Computed values

the reaction Al(CH3)3* → Al(CH3)2* + CH3* on Ni(111)
functional: harmonic transition-state theory on RPBE//rev-vdW-DF2
remark: it probably has a faster way to split; no saddle, as the path falls straight to the products
base-10 logarithm of the forward reaction rate constant in s⁻¹ at 200 °C: 12.3
base-10 logarithm of the forward reaction rate constant in s⁻¹ at 300 °C: 12.2
base-10 logarithm of the forward reaction rate constant in s⁻¹ at 400 °C: 12.2
log10 k_b (s⁻¹ per site, unit coverages) at 300 °C: 8.9
base-10 logarithm of the reactive sticking coefficient at 300 °C: -4.5

Pt(111)/a-Al2O3/Pt(111), Pt atom (bonded to 1 O at 2.08 Å and 9 Pt at 2.72 to 2.98 Å; in the electrode's outer plane) in a stack
functional: PBEsol ΔSCF on r2SCAN geometries
remark: atoms' shifts narrowly missed their lab check; one small model of the interface
ΔE_B(Pt 4f) relative to the mean line inside the electrode: 0.08 eV
initial-state contribution to the Pt 4f core-level shift relative to the mean line inside the electrode: -0.04 eV
Pt 4f ΔBE (screening contribution, vs. electrode-interior average): 0.12 eV

gas-phase dissociative electron attachment e⁻ + Ru(allyl)2(CO) → Ru(allyl)2⁻ + CO
functional: PBE0-D3(BJ)//ωB97X-D3(BJ)
remark: not checked against measurements
thermochemical threshold at 0 K: 0.95 eV

the gas-phase protolysis WCl5 + CH3OH → W(CH3O)Cl4 + HCl
functional: CCSD(T)//ωB97X-D3(BJ)
remark: the same calculation in ωB97M-V missed its lab check on activation energies; strong spin-orbit coupling is left out; its basis overbinds saddles with such heavy atoms, so the barrier is probably too low
activation enthalpy ΔH‡ at 298 K for the doublet pathway from isolated reactants: -15.5 kJ mol⁻¹

H transfer from CH3OH* to Me-amd* to form HMe-amd* and CH3O* on Ru(0001), HMe-amd: N,N'-dimethylacetamidine, Me-amd: N,N'-dimethylacetamidinate
functional: harmonic transition-state theory on optB88-vdW//rev-vdW-DF2
remark: the same calculation in rev-vdW-DF2 missed its lab check on barriers
log10 of the forward reaction rate per site in s⁻¹ at unit coverages and 200 °C: 10.9
log10 of the forward reaction rate per site in s⁻¹ at unit coverages and 300 °C: 10.9
log10 of the forward reaction rate per site in s⁻¹ at unit coverages and 400 °C: 10.9
log10 k_b (s⁻¹ per site, unit coverages) at 300 °C: 10.4

reaction AlH(CH3)2Cl* → AlH(CH3)Cl* + CH3* on Al-terminated γ-TiAl(110)
functional: harmonic transition-state theory on r2SCAN+rVV10//rev-vdW-DF2
remark: the same calculation in rev-vdW-DF2 missed its lab check on barriers; a lower path, on which other bonds change too, may exist; the slab's lower magnetic state isn't used; further bonds break past the saddle
log10 k_b (s⁻¹ per site, unit coverages) at 300 °C: 9.3

clean germanium (001) surface with a 2×1 reconstruction, reaction Si3H8(g) → Si2H5* + SiH3* (dissociative adsorption; the two halves go to facing atoms of two dimer rows) at whichever two nearby dimer atoms give the lowest path (bare Ge and bare Ge), 2.56 nm² cell
functional: r2SCAN+rVV10
remark: this method missed its lab check on barriers
activation energy from the adsorbed state: 0.53 eV
apparent activation energy (TS relative to the separated reactants): -0.14 eV
activation energy of the reverse reaction: 1.49 eV
E_a,overall (largest energy increase from any state to a later one): 0.53 eV

reaction Ta(Cp)* → Ta(cyclo[CCHCHCHCH])* + H* on Al-terminated Al3Ta(110)
functional: harmonic transition-state theory on rev-vdW-DF2
remark: this method missed its lab check on barriers
base-10 logarithm of the forward reaction rate constant in s⁻¹ at 200 °C: -4.2
base-10 logarithm of the forward reaction rate constant in s⁻¹ at 300 °C: -1.2
base-10 logarithm of the forward reaction rate constant in s⁻¹ at 400 °C: 0.8
log10 k_b (s⁻¹ per site, unit coverages) at 300 °C: 5.2

the aqueous cleavage of the Ge-F bond of Ge(OH)3-F by H3PO4, 3 further explicit waters, etchant at 1 mol/L, associative path
functional: ωB97M-V/SMD//B3LYP-D4
remark: this method missed its lab check; the change with temperature is unreliable
ΔG‡(80 °C, largest rise from reactants or any earlier minimum): 53.2 kJ mol⁻¹
log₁₀(k_TST/s⁻¹) per bond (80 °C, [etchant] = 1 M): 5.0
ΔG‡(160 °C, largest rise from reactants or any earlier minimum): 71.5 kJ mol⁻¹
log₁₀(k_TST/s⁻¹) per bond (160 °C, [etchant] = 1 M): 4.3

clean TiN(100), N atom (bonded to H, C and N; donating an H bond to N) of intact adsorbed 1,2,4-triazole, coverage 0.86 per nm²
functional: PBEsol ΔSCF on r2SCAN+rVV10 geometries
remark: not checked against measurements
core-level N 1s binding-energy shift (relative to N bonded to H, C and N in gaseous triazole, after adding the adsorbate-free surface's work function): -3.03 eV

Si(100)(2×1)-H, one H atop each dimer atom, etch step (*Si)2(*SiH)SiH + HF(g) → (*Si)(*SiH)SiHF + *SiH (HF breaking the Si-Si back bond), 1.18 nm² cell
functional: transition-state theory on ωB97M-V//r2SCAN+rVV10
remark: r2SCAN+rVV10 missed its lab check on barriers
log10 of the reaction rate per free site (s⁻¹) from the gas at 1 Torr and 25 °C: -23.0
log10 of the reaction rate per free site (s⁻¹) from the gas at 1 Torr and 250 °C: -11.7
log10 of the reaction rate per free site (s⁻¹) from the gas at 1 Torr and 600 °C: -5.5
log10 of the first-order rate constant in s⁻¹ for reaction of the adsorbed reactant at 25 °C: -17.0
log10 of the first-order rate constant in s⁻¹ for reaction of the adsorbed reactant at 250 °C: -4.5

bare Mo(110), W atom (bonded to 6 F, and to Mo of the surface) of intact adsorbed WF6, coverage 0.89 per nm²
functional: PBEsol ΔSCF on r2SCAN+rVV10 geometries
remark: not checked against measurements; partly dissociated, with a bond stretched by over 18%; at best metastable, as a reacted form is lower; less sure for a transition metal in a compound
W 4f7/2 binding energy shift relative to W bonded to 6 F in gas-phase WF6, with the work function of the adsorbate-free surface added: -7.05 eV

an O vacancy in amorphous In-Ga-Zn oxide (In:Ga:Zn = 5:1:6), 162-atom sample no. 6, Fermi level at the conduction band minimum, against ½O2
functional: r²SCAN
remark: a learned potential made the glass; not checked against measurements
lowest defect formation energy over all sites, charge state +2: 1.92 eV
lowest defect formation energy over all sites, charge state 0: 2.67 eV

Si-O bond-breaking step in wet etching of low-k SiCOH (modeled by the Si(CH3)(OH)2-OH cluster) by aqueous HF2⁻, 3 further explicit waters, etchant at 1 mol/L, associative path
functional: PBE0-D3(BJ)/SMD//B3LYP-D4
remark: this method missed its lab check
ΔG‡(25 °C, largest rise from reactants or any earlier minimum): 68.1 kJ mol⁻¹
log₁₀(k_TST/s⁻¹) per bond (25 °C, [etchant] = 1 M): 0.9

pair of neutral Ar and Hg atoms in vacuum, lowest electronic state found, head-on collision, by centre-of-mass energy
functional: scalar-relativistic MP2
remark: not checked against measurements
minimum internuclear distance at a collision energy of 1 eV: 2.468 angstrom
minimum internuclear distance at a collision energy of 3 eV: 2.128 angstrom
minimum internuclear distance at a collision energy of 10 eV: 1.754 angstrom
minimum internuclear distance at a collision energy of 30 eV: 1.437 angstrom
minimum internuclear distance at a collision energy of 100 eV: 1.119 angstrom
minimum internuclear distance at a collision energy of 300 eV: 0.864 angstrom

α-cristobalite SiO2(101) with 4.9 single silanols per nm², surface O atom (bonded to Si, and to Hf of the adsorbate; 0.4 Å below the adsorbate-free surface's top heavy atom) beside the adsorbed product of the step O-Hf(C5H5)(NMe2)2* + H2 → O-HfH(C5H5)(NMe2)* + HNMe2 (earlier: HfCp(NMe2)3 binds at O-H and loses NMe2 as HNMe2), coverage 0.61 per nm²
functional: r2SCAN ΔSCF on r2SCAN+rVV10 geometries
remark: its lab check passed, but had no case like this; the product may have lower forms
O 1s binding energy (referenced to the vacuum level of the adsorbate-free surface, calibrated to one measured line): 536.78 eV
ΔBE(O 1s) vs. the substrate peak: -1.19 eV
ΔBE_initial(O 1s) vs. substrate peak: -0.49 eV
final-state term of ΔE_B(O 1s) relative to the substrate peak: -0.70 eV

Co1 Si1 (P2_13, No. 198), Si-site Mo (MoSi)
functional: PBEsol + defect scattering theory
remark: not checked against measurements; only the initial slope, as a whole at.% may add far less; may not be converged with the cell's size
residual resistivity per atomic percent in the dilute limit: 173 μΩ cm per at.%

gaseous SiH(NHMe), name: hydrido(methylamido)silicon
functional: ωB97M-V without VV10//ωB97X-D3(BJ)
dipole moment: 2.05 D

Al1 Pt1 (P2_13, No. 198), Al on the Pt site (AlPt)
functional: r²SCAN
defect relaxation volume (128-site supercell): 3.5 Å3

polar orthorhombic (Pca21) HfO2 with Gd on 3.12% of the cation sites and F on 1.56% of the anion sites, stress-free, one quasi-random Hf31GdO63F cell
functional: HSE
remark: not checked against measurements; 4f levels left out
calculated VBM–CBM gap (counting any defect levels): 6.10 eV

InGaZnO4 in a low-density amorphous state at 4.75 g/cm³, O atom (bonded to 1 In, 1 Ga and 1 Zn at 1.87 to 2.14 Å), defect-free, quenched sample 3
functional: r2SCAN with semicore states
remark: such values missed their lab check; a learned potential made the glass
electric quadrupole coupling constant C_Q of the O-17 nucleus: 4.89 MHz

Al1 Ni1 (Pm-3m, No. 221), freestanding 1.29 nm thick membrane with (100) surface orientation, made, 9 atomic layers, both faces Al-terminated, with 6.1 F atoms/nm² adsorbed in an ordered layer on the top face, 300 K, current along [010]
functional: RPBE on rescaled r2SCAN geometries
remark: not checked against measurements
Sharvin conductance per unit width: 16.1 G₀/nm
Sharvin conductance per unit area: 0.951 ×10¹⁵ S/m²
area-normalized ballistic conductance relative to bulk: 0.985
relative conductivity σ/σ_bulk (constant-τ approximation, same τ for both): 0.887
ballistic conductance relative to the clean film along the same crystal direction: 0.995

gas-phase reaction WCp(CO)2(NO) → WCp(CO)(NO) + CO
functional: a collision-limit estimate on ωB97M(2)//PBE0-D3(BJ)
remark: not checked against measurements; a ground state's spin is unsure
log10 k_∞ (s⁻¹), upper bound, 200 °C: -9.8
log10 k_∞ (s⁻¹), upper bound, 300 °C: -4.9
log10 k_∞ (s⁻¹), upper bound, 400 °C: -1.5

a-InGaZnO (In:Ga:Zn = 1:1:4), H atom (neighbours Zn at 1.72 Å (which has 3 O), Zn at 1.76 Å (4 O); nearest O at 2.41 and 2.44 Å) at interstitial H (charge 0; as H on metal; nearest metals Zn at 1.7 Å, Zn at 1.8 Å, Ga at 3.1 Å, Ga at 3.2 Å and Zn at 3.7 Å)
functional: r²SCAN
remark: a learned potential made the glass; the structure isn't a minimum in HSE06; this form is never the stable one in HSE06
¹H Fermi contact hyperfine coupling: 630 MHz
¹H A-tensor principal value (smallest by absolute value): 628 MHz
principal hyperfine parameter A_ii of ¹H (second largest in magnitude): 629 MHz
principal ¹H hyperfine coupling constant of greatest magnitude: 633 MHz